Simulation summary

- tetragonal ZrTi3O8 (zirconium titanium oxide) (P-4m2): r2SCAN meta-GGA cell parameter a 3.836 Å, c-axis length 9.888 Å
- rhombohedral LaNiCu2 intermetallic (R3m), (11-20) slab, 4.1 Å slab: r2SCAN+rVV10 density of states within about 0.2 eV of the Fermi energy 0.566 states/eV per atom
- Ti2MoAl (P4/mmm): HSE06 hybrid DFT density of states within about 0.4 eV of the Fermi energy 0.487 states/eV per atom
- As9Se4S2 (P-1): vdW-DF-C09 (remark: doubtful: the cells may differ in a second way, such as a distortion that only some of them made, so their differences needn't come from the stated change) density of states within about 0.4 eV of the Fermi energy 0.404 states/eV per atom
- tetragonal Ni5AlAs (nickel aluminum arsenide) (P4/mmm): PBEsol+DMFT max. long-lived d moment (PM state) 0.044 μB, maximum equal-time d-shell moment 0.990 μB
- K2CaBr4 (C2/m), (100) surface, 18.3 Å film: DFT (PBEsol) EA 1.75 eV
- monoclinic IrBiSb (iridium bismuth antimonide) (P21/c), (100) slab, 18.3 Å slab: rev-vdW-DF2 (remark: doubtful: it includes the strain energy of another functional's geometry) surface energy 1.01 J/m²
- monoclinic Sc2PdZn5 intermetallic (P21/m), yttrium-for-scandium substitution (Y_Sc) (10-fold site), 1/8 substitution: DFT (PBEsol) energy of substitution 0.11 eV
- cubic GeNi6Si (Fm-3m): DFT (PBEsol) ΔHf -0.44 eV atom⁻¹
- Pt3Si (Pnma): HSE06 hybrid DFT density of states within about 0.4 eV of the Fermi energy 0.208 states/eV per atom
- stannite-type Cu2GeS4Zn: DFT (PBEsol) calculated maximum bandgap in the neighbourhood of the Fermi energy 0.400 eV, calculated occupied-unoccupied gap 0.400 eV; vs lab value: band gap = 2.25 eV (stannite, 300 K, direct)
- orthorhombic InGa3Se4 (indium gallium selenide) (Pmm2), neutral indium vacancy (V_In), calculated in a cell of 32 atoms: rVV10 avg. 1NN radial relaxation around the defect (+ outward, − inward) -0.425 Å, displacement d_max of the most displaced host atom 1.197 Å
- monoclinic C2Ge3Si3Sn2 (C2), antimony-for-tin substitution (Sb_Sn), 1/6 substitution: DFT (PBEsol) density of states within about 0.4 eV of the Fermi energy 0.124 states/eV per atom
- tetragonal RhCo4Al5 intermetallic (P4/mmm): DFT (PBEsol) bulk modulus B0 197 GPa
- orthorhombic BaBi5 intermetallic (Immm), (100) slab, 7.6 Å slab: SevenNet-0 (machine-learned potential) (remark: doubtful: the cell's symmetry or starting geometry may have kept it from a lower structure) surface energy 0.17 J/m²
- Zn2SeTe (Pmm2), Cl substituting for Se (site 2 of 2), 1 in 6: SCAN+rVV10 (remark: doubtful: it includes the strain energy of another functional's geometry) energy of substitution 1.29 eV
- monoclinic Al2O3 (aluminum oxide) (C2/c), (110) slab, 9.3 Å slab: sX-LDA (remark: doubtful: it includes the strain energy of another functional's geometry) surface energy 1.54 J/m²; vs lab value: Al2O3 (phase not stated): mean surface energy = 0.905 J/m² (polycrystal)
- rhombohedral Y6IrO12 (yttrium iridium oxide) (R-3), neutral interstitial oxygen (O_i), 38-atom supercell, referenced to the pure elements: r2SCAN+rVV10 energy of formation 1.20 eV
- rhombohedral CuAl4 intermetallic (R-3m): EAM (force field) lowest zone-centre optic mode frequency (negative when imaginary) 85.31 cm⁻¹
- rhombohedral Sc2Hf2Co3 intermetallic (R-3m): r2SCAN+SOC density of states within about 0.4 eV of the Fermi energy 0.469 states/eV per atom
- monoclinic Ti3GaAl2 intermetallic (C2/m): r2SCAN meta-GGA separation of the closest pair of atoms 2.791 Å
- rhombohedral CNTaTi (R3m), (11-20) slab, 7.7 Å slab: BEEF-vdW work function 3.88 eV
- monoclinic LiAg3Ru2O6 (lithium silver ruthenium oxide) (C2/m), (010) slab, 8.9 Å slab: DFT-LDA (remark: doubtful) work function 5.27 eV
- Fe2Pt3Ni (P4/mmm): PET-OMat-S (machine-learned potential) V/N 13.8 Å^3/atom